First-principles data

MoCp2Cl2 adsorbed on Mo(110) precovered with 5.7 CH3 per nm², in-plane cell area 1.75 nm² by rev-vdW-DF2 (remark: an adsorbed state may be short-lived) => shortest C–Mo bond length between adsorbate and surface 2.28 angstrom, shortest H–Mo bond length between adsorbate and surface 2.10 angstrom, shortest Cl–Mo bond length between adsorbate and surface 2.56 angstrom, longest C-C bond length in the adsorbate 1.50 angstrom, longest Mo–C bond in the adsorbed species 2.40 angstrom, longest Mo–Cl bond in the adsorbed species 2.51 angstrom
Hf0.5Zr0.5O2:(Ga,P) in the polar Pca2₁ phase, on 3.12% and 3.12% of cation sites respectively, fully relaxed at zero stress, one Hf15Zr15GaPO64 special quasirandom structure, uniform switching path that exchanges the polar and spacer layers by r²SCAN (remark: the same calculation in r2SCAN+rVV10 missed its lab check; another path to the same state is lower; real films switch at far lower fields) => intrinsic switching field from the maximum slope of the energy path, forward 27.7 MV/cm, intrinsic Ec from the steepest slope of the path (backward) 24.0 MV/cm
CH3OH* decomposition to CH2OH* and H* on the (111) face of rhodium carrying 1.3 acetylacetonate groups per square nanometer, 1.57 nm² cell, acac: acetylacetonate by RPBE//rev-vdW-DF2 (remark: any barrier to entering the layer is left out) => transition-state energy relative to the gas-phase reactant 0.85 eV
bond-breaking step that turns adsorbed Si3H8 into adsorbed SiH3SiH2SiH2 plus hydrogen adatom on Si/Ti-terminated Ti5Si3(0001) by optB88-vdW//rev-vdW-DF2 (remark: the same calculation in rev-vdW-DF2 missed its lab check; the program warned about an electronic state; it probably has a faster way to split) => transition-state energy relative to the adsorbed reactant 0.29 eV, transition-state energy relative to the gas-phase reactant -2.24 eV
beta-silicon nitride in P63/m, Mg–Si defect pair (Mg_Si–Si_N), charge state +1, at the N site with 3 Si neighbors at 1.73 Å by r²SCAN (remark: such values missed their lab check) => initial-state chemical shift of the N 1s binding energy with respect to the defect-free host, averaged over 2 atoms located 4.1 Å from the center of the defect 0.69 eV, N 1s XPS binding energy shift from the pristine host (initial-state approximation, one atom 4.3 Å away from the defect center) 0.53 eV
amorphous In2O3, In atom (with a share of the trapped electrons; neighbours O at 2.21, 2.22, 2.24, 2.29 and 2.49 Å; nearest metal In at 2.99 Å; 1.98 Å from the defect) at an O vacancy with one H 2.5 Å away (charge -1; as H on metal; the missing O was bonded to 3 In; the metals nearest to the vacant site are In at 1.7 Å, In at 2.0 Å, In at 2.5 Å, In at 3.3 Å and In at 4.0 Å) by r2SCAN ΔSCF (remark: not checked against measurements; a learned potential made the glass; it may ionize in a larger cell; metals trap two of the electrons, and in HSE06 such forms are almost never as stable as charge +1; without the cell's charged background, about 0.2 eV higher per unit of positive charge) => In 3d XPS binding energy shift vs. the mean over In atoms in the defect-free film -0.14 eV
Ag(100) slab, initially bare, with F surface coverage of 24.1 atoms per square nanometre, surface area of 1.33 nm² per cell by r2SCAN+rVV10 (remark: a rebuilt layer, which a real surface needn't reach) => mean net Bader charge on added F coordinated to 6 Ag and lying more than 0.6 Å below at least one of them -0.73 e, mean bond length d_F–Ag of an added F atom bound to 6 Ag with at least one of them over 0.6 Å higher than itself 2.430 angstrom
bare (010) surface of β-Ga2O3, etch step Cl2(g) → Cl (on 1 O) + Cl (on 2 Ga), with the surface's O-Ga formed (Cl2 breaking its Cl-Cl bond), simulation cell of 1.37 nm² by rev-vdW-DF2//r2SCAN+rVV10 (remark: not checked against measurements; the surface is metastable, as it has a lower form) => adsorption energy E_ads before reaction (negative = exothermic) -0.80 eV, energy of reaction (infinitely separated reactants to product) -1.41 eV
ordered Hf0.5Zr0.5O2 in Pc, F–Ga defect pair (F_O–Ga_Hf), polar orthorhombic phase, Hf and Zr in alternate (001) planes, charge -1, spin 1/2, on the O site with 2 Hf and 1 Zr at a mean 2.11 Å, about C1 symmetry, nucleus: Zr with 7 O at 2.01 to 2.30 Å, 3.45 Å from the atom with the most spin by PBEsol on HSE06 geometries (remark: this charge is never the stable one; the isotropic part is numerically unsure by about 3 MHz; the isotropic part lacks core polarization) => isotropic hyperfine parameter a for zirconium-91 -3.15 MHz
α-cristobalite SiO2(101) with 4.9 single silanols per nm², band of the torsion of OH bonded to Si (mixed with the bend of MoH bonded to two N and O; the 2nd highest in wavenumber of 3 such; one mode per cell) at the reacting site after the step O-Mo(NMe2)3* → O-MoH(NMe2)2* + MeN=CH2 (earlier: Mo(NMe2)4 binds at O-H and loses NMe2 as HNMe2), 1.6 nm² cell by rev-vdW-DF2 (remark: not checked against measurements; the product may have lower forms) => infrared intensity per cell for polarization perpendicular to the surface 0.7 km/mol
the reaction Mo(CO)6* → Mo(CO)5* + CO* on Si-terminated tetragonal MoSi2(112) precovered with 3.6 N(CH3)2 per nm², 1.65 nm² cell by rev-vdW-DF2 => length of the breaking Mo-C bond in the transition state 2.46 angstrom, abs(ν_imag) at the TS, rigid slab 45 cm⁻¹, Bader charge on the adsorbate in the transition state (net) -1.92 e, zero-point energy correction to the forward activation energy -0.05 eV
amorphous indium gallium zinc oxide with an atomic ratio of In:Ga:Zn = 2:1:2, O atom (bonded to 2 Ga and 1 Zn; to 1 In, 2 Ga and 1 Zn without the defect; 3.30 Å from the defect) at interstitial H (charge -1; as a hydroxyl; nearest metals Zn at 2.3 Å, Zn at 2.4 Å, In at 2.4 Å, Zn at 2.5 Å and Ga at 3.3 Å) by HSE06 on r2SCAN geometries (remark: such values missed their lab check; a learned potential made the glass; it may ionize in a larger cell; metals trap two of the electrons, and in HSE06 such forms are almost never as stable as charge +1) => C_Q(¹⁷O) 5.38 MHz
OsAl in Pm-3m, Sc migration by the vacancy mechanism, starting from Sc on Os's site and a vacancy of Os, whose lowest pair has Sc moved to Al's site by r²SCAN (remark: not checked against measurements; an upper bound; activation energies built on it missed their lab check) => barrier to long-range 3D migration 2.87 eV, highest saddle-point energy for solute jumps, relative to the most stable solute–vacancy pair 1.68 eV
anatase titanium dioxide, Cr replacing Ti (Cr_Ti), charge 0, spin 1, about C2v symmetry, nucleus: O with 1 Cr at 1.77 Å and 2 Ti at 2.04 Å, 1.77 Å from the atom with the most spin by r2SCAN on HSE06 geometries => electric quadrupole interaction constant eQV_zz/h of O-17 1.41 MHz, Voronoi atomic spin population ρ -0.086 electrons
gas-phase abstraction from Al(C2H5)3 by atomic fluorine to form Al(C2H4)(C2H5)2 and HF by PBE0-D3(BJ)//ωB97X-D3(BJ) => ΔH_rxn at 298 K -204.9 kJ/mol
(2×1)-reconstructed Si(100) surface with each dimer atom capped by one F, O atom (bonded to 2 Si of the surface; one of 2 alike) of reacted RuO4 (split into O2Ru (on Si) and 2 × O (on Si)), surface coverage 0.85 nm⁻² by HSE06 ΔSCF on r2SCAN+rVV10 geometries (remark: its lab check passed, but had no case like this; other products may be lower) => binding energy Eb of the oxygen 1s level with respect to the vacuum level of the surface without adsorbates (calibrated to one measured line) 537.80 eV
amorphous In-Ga oxide (In:Ga = 1:1), O atom (bonded to 2 In and 1 Ga at 1.79 to 2.17 Å), defect-free, quenched sample 6 by LAK on r2SCAN geometries (remark: such values missed their lab check; a learned potential made the glass) => C_Q(¹⁷O) 4.97 MHz
monoclinic hafnium oxide, C–La defect pair (C_O–La_Hf), charge 0, spin 1/2, on the O site with 4 Hf at a mean 2.20 Å, about C1 symmetry, nucleus: Hf with 6 O at 2.02 to 2.21 Å and 1 C at 2.49 Å, 2.49 Å from the atom with the most spin by r2SCAN on HSE06 geometries => Voronoi atomic spin population ρ 0.058 electrons
polar orthorhombic (Pca21) HfO2 with Sc on 6.25% of the cation sites and P on 6.25% of the cation sites, stress-free, one quasi-random Hf28Sc2P2O64 cell, single domain, axis 1 the long one and 3 along the polarization as counted from fluorite by r2SCAN+rVV10 => clamped-ion piezoelectric coefficient e33 0.51 C/m2, internal-strain term of e33 -1.93 C/m2, clamped-ion elastic constant C33 456 GPa
decomposition of Al(CH3)3* to Al(CH3)2* + CH3* on Cl-covered Al/Ir-terminated IrAl(110) at 7.8 Cl/nm², in-plane cell area 1.02 nm² by harmonic transition-state theory on rev-vdW-DF2 (remark: this method missed its lab check on clean surfaces' barriers; the layer rearranges into a higher form than its reference, and a lower one may exist; it may split as it lands; only an estimate, as no saddle converged) => log10 of the rate constant of the forward reaction in s⁻¹ at 200 °C 9.2, log10 of the rate constant of the forward reaction in s⁻¹ at 300 °C 9.8, log10 of the rate constant of the forward reaction in s⁻¹ at 400 °C 10.3
extra W atom in organosilicate glass (SiCOH) with CH2 as a quarter of its bridges, defect charge 0, ensemble average over cells by DD-PBE0 on r2SCAN geometries (remark: not checked against measurements; the glass is a bond-switching model; an electronic state is unsure; a saddle is unconfirmed; a lower path may be missing) => barrier to diffuse 10 Å from its lowest-energy site 3.81 eV
polar orthorhombic ZrO2 (space group 29) with cation-site Be at 3.12% and compensating O vacancies on 1.56% of the O sublattice, (111)-oriented film at +2% biaxial strain, single Zr31BeO63 special quasirandom structure, lowest unconstrained polarization-switching path found for 32 formula units by r²SCAN (remark: not checked against measurements) => polarisation switching barrier 18.3 meV per formula unit
Si3H8* dissociating to SiH3SiH2SiH2* + H* on Co/Si-terminated CoSi(100) at 0.6 iPr-dad/nm², 1.56 nm² cell, iPr-dad: 1,4-diisopropyl-1,4-diazabutadiene by harmonic transition-state theory on RPBE//rev-vdW-DF2 (remark: an adsorbed state may be short-lived) => base-10 logarithm of the per-site reverse rate constant in s⁻¹ at 300 °C and unit coverages 10.6
cubic zinc-blende Al0.67Sc0.33N with 4.17% of the cations substituted by Zn and 4.17% by Si, zero pressure, one Al28Sc16Si2Zn2N48 SQS by PBEsol (remark: not checked against measurements) => relative energy with respect to the wurtzite phase 86.6 meV per formula unit
W(110) with 0.9 F per nm² on its terrace, etch step *WO2F + *F → WO2F2(g) (the W is an adatom, and takes F from the terrace), 1.13 nm² cell by r2SCAN+rVV10 (remark: not checked against measurements) => reaction energy with the adsorbed products as the final state -0.02 eV, ΔE_des of the gaseous product 4.39 eV
CaO (calcium oxide) in Fm-3m, [100] tensile deformation with full transverse and shear relaxation by HSE06 on r2SCAN geometries (remark: past the first instability in r2SCAN; on a coarse k-mesh that may miss the band edges) => band gap at the r2SCAN maximum stress 4.74 eV
product complex of the gas-phase abstraction Sc(Me-amd)3 + OH → Sc(CH3NC(CH3)NCH2)(Me-amd)2 + H2O, doublet; Me-amd: N,N'-dimethylacetamidinate by ωB97M-V//ωB97X-D3(BJ) (remark: not checked against measurements) => H − H(separated reactants) at 298 K -172.6 kJ/mol
gaseous CoCp(CO)(py)⁺, doublet, cation of: carbonyl(cyclopentadienyl)(pyridine)cobalt by ωB97X-D3(BJ) => zero-point vibrational energy 5.070 eV
single F-for-O substitution in an amorphous InGaZnO4 model obtained by cooling at 3 K ps⁻¹, at the position of a host O atom formerly bound to Ga (1.89 Å), Ga (1.89 Å) and Ga (1.92 Å) by HSE06 (remark: a learned potential made the glass; not checked against measurements; one site in one model; one of its charges may have a lower form; includes a lasting rearrangement of the glass) => (+/-) defect level below the bottom of the conduction band -0.79 eV
RuCl2(CO)3 + AlCl2 → RuCl(CO)3 + AlCl3 reaction with all species adsorbed on Al/Ru-terminated RuAl(110) by RPBE//rev-vdW-DF2 (remark: the saddle has no imaginary mode on a rigid slab) => activation barrier from reactants adsorbed at infinite separation 0.36 eV
amorphous indium gallium zinc oxide with an atomic ratio of In:Ga:Zn = 1:2:1, O atom (of a hydroxyl; neighbours Ga at 1.89 Å (which has 5 O), Zn at 2.00 Å (4 O); H at 0.976 Å; 0.98 Å from the defect) at interstitial H (charge +1; as a hydroxyl; nearest metals Ga at 2.4 Å, Zn at 2.6 Å, Ga at 2.7 Å, Ga at 3.3 Å and In at 3.4 Å) by r2SCAN with half a core hole (remark: such values missed their lab check; a learned potential made the glass) => O K-edge NEXAFS onset shift referenced to the same atom without the defect 3.00 eV, O K-edge NEXAFS centroid shift referenced to the same atom without the defect 1.57 eV
reaction of F⁻ with the Si(SiH3)3–Cl cluster model of halogen-etched Si that breaks the Si–Cl bond in water, microsolvated by 6 extra waters, 1 mol/L etchant, associative route by ωB97M-V/SMD//B3LYP-D4 (remark: this method missed its lab check; the change with temperature is unreliable; rough, as its top isn't a saddle) => ΔG‡ at 80 °C (maximum rise in G from the reactants or any prior minimum) 32.1 kJ/mol, base-10 logarithm of the per-bond Eyring rate in s⁻¹ at 80 °C and an etchant concentration of 1 mol L⁻¹ 8.1